DFT results

At the rev-vdW-DF2 level, Hf(HN(CH3)2)(N(CH3)2)2(NH2) adsorbed on Hf/N-terminated HfN(100) (remark: the program warned about an electronic state) shows a shortest Hf-N distance (adsorbate Hf, surface N) of 2.15 angstrom, a nearest-neighbor distance from adsorbate Hf to surface Hf of 3.12 angstrom, a shortest N-Hf distance (adsorbate N, surface Hf) of 2.28 angstrom, a max. Hf-N bond length (adsorbate) of 2.42 angstrom and a max. C-N bond length (adsorbate) of 1.48 angstrom.
According to rev-vdW-DF2, HfCp(NMe2)3 adsorbed on bare cubic TaN(100), distorted (molecular adsorption, coverage 0.65 nm⁻²) (remark: the thin slab distorts; the surface is metastable, as it has a lower form; a bond of the surface opens) has a shortest adsorbate–surface Hf–N distance of 2.06 angstrom.
According to vdW-DF2, Hf(OEt)4 adsorbed on bare TiN(100) (coverage 0.56 per nm², intact) has a shortest adsorbate–surface Hf–N distance of 2.01 angstrom.
According to r²SCAN+rVV10, Hf(OEt)4 adsorbed on β-Si3N4(0001) with 6.0 NH2 and 6.0 NH per nm² (molecular adsorption, coverage 0.67 nm⁻²) has a shortest adsorbate–surface Hf–N distance of 2.35 angstrom, a shortest hydrogen bond donated by surface N-H groups, H···O distance of 2.02 angstrom, a largest change in Hf–O bond distance upon adsorption of 0.078 angstrom and a largest change in C–O bond distance upon adsorption of 0.014 angstrom.